Calculated properties

1. bare GaN(10-10), Al atom (bonded to O and 2 C, and to N of the surface) of intact adsorbed AlMe2(OiPr), coverage 1.01 per nm²: HSE06 ΔSCF on r2SCAN+rVV10 geometries (remark: its lab check passed, but had no case like this; its calibration, in a metal, may not carry over; at best metastable, as a reacted form is lower) core-level Al 2p3/2 binding energy (from the vacuum level of the adsorbate-free surface, calibrated to one measured line) 77.42 eV
2. Zr3Al (Pm-3m), antisite disorder, long-range order parameter 0.00, where 1 is ordered and 0 random: r2SCAN on PBEsol geometries (remark: a cell changed shape, which a film might not allow) density of states at the Fermi level 0.99 states/(eV atom), energy above the perfect crystal 0.149 eV/atom
3. alpha-alumina, defect pair of Ge incorporated on the Al sublattice and the O self-interstitial (Ge_Al–O_i), in its lowest form at each charge: DFT-HSE06 (remark: the pair may not be bound; not checked against measurements) transition level above the valence band top at a hydrostatic volume change of -1.5% (+1/-1) 3.749 eV, transition level above the valence band top at a hydrostatic volume change of +1.5% (+1/-1) 3.730 eV, transition level above the valence band top at +2% biaxial strain in the (001) plane (+1/-1) 3.518 eV, transition level above the valence band top at -1% strain under uniaxial stress along [100] in the most favourable orientation (+1/-1) 3.746 eV, transition level above the valence band top at +1% strain under uniaxial stress along [100] in the most favourable orientation (+1/-1) 3.704 eV
4. N on O's site in amorphous Ga-Zn oxide (Ga:Zn = 1:1): HSE06 (relaxed in HSE06) (remark: a learned potential made the glass; not checked against measurements, and a related check on crystals missed) standard deviation over sites of the transition level (+1/-1) 0.30 eV, standard deviation over sites of the transition level (+1/0) 0.41 eV, standard deviation over sites of the transition level (0/-1) 0.28 eV, standard deviation over sites of the transition level above valence band (+1/-1) 0.26 eV, standard deviation over sites of the transition level above valence band (+1/0) 0.35 eV, standard deviation over sites of the transition level above valence band (0/-1) 0.29 eV
5. gas-phase adduct of W(OH)Cl5 with H2O preceding protonolysis to W(OH)2Cl4 and HCl, singlet: ωB97X-D3(BJ) W-Cl distance (bond that the reaction breaks) 2.38 Å, W-Cl Mayer bond order (bond that the reaction breaks) 0.90, H-O distance (bond that the reaction breaks) 0.97 Å, H-O Mayer bond order (bond that the reaction breaks) 0.96, W-O distance (bond that the reaction forms) 3.88 Å, W-O Mayer bond order (bond that the reaction forms) 0.03
6. interstitial H near the interface of orthorhombic Hf0.5Zr0.5O2(100) on amorphous Al2O3, 3.5 Å into the amorphous Al2O3 from interface 1, bonded to 1 O at charge +1, bonded to 2 Al at charge -1: DFT-r2SCAN (remark: one site in one model; one charge is only metastable; its depth differs with its charge; the same calculation in HSE06 missed its lab check) transition level above valence band of orthorhombic Hf0.5Zr0.5O2 (+1/0) 4.79 eV
7. hexagonal palladium silicide (P-62m, hexagonal), La diffusion by exchange with a vacancy, on Pd's site, paired with a vacancy of Pd, rich limits set by the pure elements or spontaneous vacancies, ignoring other compounds: DFT-r2SCAN (remark: this method missed its lab check; the whole cell distorts, so it may depend on the cell's size; diffusion in real samples may be far faster) activation energy of diffusion with equilibrium vacancies (Pd-rich) 2.34 eV, activation energy of diffusion with equilibrium vacancies (Si-rich) 1.30 eV
8. Pt self-adatom on Pt(111) in the presence of 0.25 ML N: transition-state theory on PBEsol with r2SCAN+rVV10's prefactor (remark: not checked against measurements; the added element's arrangement is assumed) rate per path of hopping in the easiest direction (25 °C) 30000 s⁻¹, rate per path of hopping in the easiest direction (100 °C) 1.2e+06 s⁻¹, rate per path of hopping in the easiest direction (250 °C) 8.6e+07 s⁻¹, rate per path of hopping in the easiest direction (400 °C) 9e+08 s⁻¹
9. amorphous Ga-Zn oxide (Ga:Zn = 1:2), O atom (neighbours Zn at 1.95 Å (which has 4 O), Zn at 2.00 Å (4 O), Ga at 2.04 Å (4 O), Zn at 2.05 Å (4 O); 2.57 Å from the defect) at interstitial H (charge -1; as H on metal; nearest metals Ga at 1.7 Å, Zn at 1.7 Å, Ga at 2.6 Å, Zn at 2.9 Å and Zn at 3.3 Å): HSE06 on r2SCAN geometries (remark: such values missed their lab check; a learned potential made the glass; usually not the lowest form at this charge) quadrupole coupling C_Q of ¹⁷O 2.90 MHz, field-gradient asymmetry η 0.40
10. amorphous Ta2O5 surface with an OH density of 4.7 nm⁻², etch step *Ta + *OH + HCl(g) → *Ta-Cl + H2O(g) (HCl turning OH into H2O), 1.27 nm² cell: ωB97M-V//r2SCAN+rVV10 (remark: not checked against measurements; a barrierless path may exist; a better way to the gas may need less; a higher saddle may lie on the way; one patch of a glass that a learned potential made; the saddle covers only a later part of the step; the surface is metastable, as it has a lower form) overall barrier (largest rise from any state to a later one, desorption included) 1.57 eV
11. orthorhombic titanium disilicide (Cmcm, orthorhombic), Pd diffusion by exchange with a vacancy, on Ti's site, paired with a vacancy of Ti, axes a < c < b: PBEsol on r2SCAN geometries (remark: the same calculation in r2SCAN missed its lab check) activation energy of diffusion at a fixed vacancy concentration 3.74 eV
12. AlN(10-10), with one OH on each top Al and one H on each top N, band of the bend of NH bonded to three Al (the higher in wavenumber of 2 such; one mode per cell) at the reacting site after the step O-H* + HfCl4 → O-HfCl3* + HCl, 0.9 nm² cell: DFT-PBEsol (remark: not checked against measurements; the product may have lower forms) infrared intensity (per cell, field normal to the surface) 0.0 km/mol
13. amorphous Ga-Zn oxide (Ga:Zn = 2:1), Ga atom (bonded to 4 O at 1.80 to 1.89 Å), defect-free, quenched sample 5: HSE06 on r2SCAN geometries (remark: such values missed their lab check; a learned potential made the glass; the sign means little, as η is near 1) quadrupole coupling C_Q of ⁷¹Ga -16.6 MHz
14. wurtzite-structure AlN containing 16.7 at.% zinc and 16.7 at.% silicon relative to total cations, (0001) film at 0% biaxial strain, one quasi-random Al32Zn8Si8N48 cell, lowest unconstrained path found for polarization reversal in 48 formula units: r2SCAN+rVV10 volume per cation site (at the transition state) 21.09 Å³, c/a ratio (at the transition state) 1.638, computed band gap (at the transition state) 2.76 eV
15. hydroxylated hexagonal La2O3(0001), with 10.0 OH per nm², band of the bend of OH bonded to two La and Mo (the lower in wavenumber of 2 such; one mode per cell) at the reacting site after the step O-H* + MoO2Cl2 → O-MoO2Cl* + HCl, 1.2 nm² cell: rev-vdW-DF2 (remark: not checked against measurements; one of several forms of this termination; the product may have lower forms) infrared intensity (per cell, field normal to the surface) 0.0 km/mol
16. O adatom on bare InAs(110): r2SCAN+rVV10 distance to the nearest As atom (at its lowest site) 1.77 Å, height above the clean surface's outermost atom (at its lowest site) 0.31 Å, Bader charge (at its lowest site) -1.19 e, magnitude of its Hirshfeld spin moment (at its lowest site) 0.00 μB
17. SiH2I2(ad) → SiHI2(ad) + H(ad) on Co/Si-terminated CoSi(100) precovered with 8.5 × 10¹⁴ Cl atoms/cm², 1.17 nm² cell: RPBE//rev-vdW-DF2 (remark: the layer rearranges into a higher form than its reference, and a lower one may exist; it binds differently on the clean surface; the clean surface's value is doubtful) energy of the transition state less that on the clean surface, both relative to the gas 3.98 eV
18. triclinic Ge4Se3S (P-1, triclinic), Sn incorporated on the Se sublattice (Sn_Se), an ordered alloy, on the 2i site with 3 Ge neighbours at a mean 2.57 Å: DD-RSH-CAM distance from the Sn atom to its nearest neighbour, Ge (charge +4) 2.70 Å, displacement of the Sn atom from the lattice site (charge +4) 1.74 Å, distance from the Sn atom to its nearest neighbour, Ge (charge +2) 2.69 Å, displacement of the Sn atom from the lattice site (charge +2) 0.69 Å, distance from the Sn atom to its nearest neighbour, Ge (charge 0) 2.70 Å, displacement of the Sn atom from the lattice site (charge 0) 0.17 Å
19. InGaZnO4 (R3m) with [Ce_Ga] = 7.7×10²⁰ cm⁻³ (6.25% of all Ga sites), crystal with Ga and Zn in separate layers, periodic array of neutral dopants, at the undoped r2SCAN lattice, no spin-orbit coupling: TASK on r2SCAN geometries (remark: not checked against measurements; its carriers are neither clearly free nor bound) mean energy of the minority-spin Ce f level in the conduction band (above the valence band edge) 4.50 eV, bottom of the minority-spin Ce f level in the conduction band (above the valence band edge) 4.21 eV, top of the minority-spin Ce f level in the conduction band (above the valence band edge) 5.26 eV, filling of the minority-spin Ce f level in the conduction band 0.0 %, share on Ce of the minority-spin Ce f level in the conduction band 84 %
20. Al(CH3)3 on Al/Co-terminated CoAl(110) in the presence of preadsorbed chlorine (6.6 × 10¹⁴ atoms/cm²), 0.91 nm² cell: r2SCAN+rVV10//rev-vdW-DF2 (remark: the same calculation in rev-vdW-DF2 missed its lab check on clean surfaces; an adsorbed state may be short-lived; it may split as it lands; the slab's lower magnetic state isn't used; it binds differently on the clean surface) change in adsorption energy from the clean surface (positive if weaker) 1.18 eV
21. Al2O3 on Ga-terminated GaSb(001), mean line of the regular O atoms inside the amorphous Al2O3 in a stack: HSE06 ΔSCF (remark: one small model of the interface) core-level O 1s binding energy (from the valence band maximum of GaSb, calibrated to one measured line) 531.88 eV
22. α-cristobalite SiO2(101) (4.9 single Si–OH per nm²) modified with HF at 1.2 nm⁻², recoil ejection of H2O from the surface, kick along the outward normal to the group H2O as a whole, which has no covalent bonds to the surface and whose H lies 0.12 Å below the highest atom, 1.63 nm² cell at 0 K: r2SCAN+rVV10 on r2SCAN geometries (remark: not checked against measurements) frozen-atom removal energy (to take neutral H2O far away with every atom frozen) 0.95 eV
23. aqueous conversion of [Fe(C2H4NO2)(OH)(H2O)3] (octahedral, quintet, ligand bound by 1 amine N and 1 carboxyl O) to [Fe(C2H4NO2)(OH)(H2O)2] (trigonal bipyramidal, quintet, ligand bound by 1 amine N and 1 carboxyl O), balanced by liquid water; ligand, in any protonation state: glycinate: ωB97M-V/SMD//B3LYP-D4 with 12 explicit outer waters and a learned potential's vibrations (remark: not checked against measurements; unsure by about 10 kJ/mol) standard Gibbs energy change at 25 °C 28.0 kJ/mol
24. Rh(cyclo[CH2CHCHCHCHCH]) adsorbed on Rh(100): r2SCAN+rVV10//rev-vdW-DF2 (remark: the same calculation in rev-vdW-DF2 missed its lab check; a bond is so stretched that an adsorbate may be little more than its pieces) formation energy (against Rh(s), CH4(g) and H2(g)) 5.18 eV
25. monoclinic hafnium oxide, defect pair of Nb incorporated on the Hf sublattice and Si incorporated on the Hf sublattice (Nb_Hf–Si_Hf), net spin 0 μB at charge +1 and 1 μB at charge 0: DFT-HSE06 (remark: such energies were too low in their lab check) vertical emission energy if radiative (electron capture at charge +1) 0.73 eV, vertical photoionization energy (electron release from charge 0) 2.57 eV
26. gaseous Ni(EtCp), name: (ethylcyclopentadienyl)nickel: G0W0@ωB97X-D3(BJ)//ωB97X-D3(BJ) (remark: not checked against measurements) binding energy of occupied level 13 (counted from the highest, with levels of like energy grouped) 10.5 eV, binding energy of occupied level 14 (counted from the highest, with levels of like energy grouped) 11.8 eV, binding energy of occupied level 15 (counted from the highest, with levels of like energy grouped) 11.9 eV, binding energy of occupied level 16 (counted from the highest, with levels of like energy grouped) 12.0 eV, binding energy of occupied level 17 (counted from the highest, with levels of like energy grouped) 12.4 eV, binding energy of occupied level 18 (counted from the highest, with levels of like energy grouped) 12.5 eV
27. clean (0001) surface of ruthenium, Cl atom (bonded to P, and to Ru of the surface; one of 2 alike) of intact adsorbed PCl3, coverage 0.99 per nm²: r2SCAN ΔSCF on r2SCAN+rVV10 geometries (remark: its lab check passed, but had no case like this; at best metastable, as a reacted form is lower) core-level Cl 2p3/2 binding energy (from the Fermi level, calibrated to one measured line) 198.99 eV
28. one yttrium atom on an unsupported 1T-PtS2 monolayer with two sulfur vacancies, one on each side, at the closest possible distance: rev-vdW-DF2 on r2SCAN+rVV10 geometries (remark: not checked against measurements; the empty opening is metastable; leaving the opening costs more; a lower state that displaces an atom of the sheet isn't counted) barrier to pass through the sheet from its deepest site 1.54 eV
29. an O vacancy near the interface of amorphous Al2O3 on monolayer WSe2, 2.1 Å into the amorphous Al2O3 from interface 2, at a site bonded to 3 Al: HISS (remark: one site in one model; a metastable level in HSE06; not converged with the cell's size; a lower structure may be missing; the same calculation in HSE06 missed its lab check) transition level above valence band of monolayer WSe2 (+2/+1) 0.80 eV
30. protolytic elimination of HF from IrF6 + CH3SH to form Ir(CH3S)F5 in the gas phase: ωB97X-D3(BJ) activation entropy at 298 K and 1 bar (from separated reactants, doublet path) -151.9 J/(mol K), zero-point contribution to the activation enthalpy (from separated reactants, doublet path) -3.0 kJ/mol
31. amorphous In2O3, In atom (neighbours O at 2.10, 2.11 and 2.19 Å; H at 1.87 and 1.91 Å; nearest metal In at 3.16 Å; 1.87 Å from the defect) at an O vacancy holding two H (charge 0; as two H on metals; the missing O was bonded to 4 In; nearest metals In at 2.1 Å, In at 2.2 Å, In at 2.4 Å, In at 2.9 Å and In at 3.9 Å): HSE06 on r2SCAN geometries (remark: such values missed their lab check, which had only other elements; a learned potential made the glass) quadrupole coupling C_Q of ¹¹⁵In 218 MHz, field-gradient asymmetry η 0.23
32. a-Ga-Zn-O (cation ratio Ga:Zn = 1:5), O atom (neighbours Ga at 1.81 Å (which has 4 O), Zn at 1.99 Å (4 O), Zn at 2.00 Å (4 O), Zn at 2.20 Å (5 O)), defect-free, quenched sample 1, 1 eV broadening, energy scale calibrated to ZnO's measured peak: LAK with a full core hole on r2SCAN geometries (remark: not checked against measurements; a learned potential made the glass) peak cross-section of the O K-edge absorption (1st of 2 peaks) 1.05 Mb, peak cross-section of the O K-edge absorption (2nd of 2 peaks) 0.32 Mb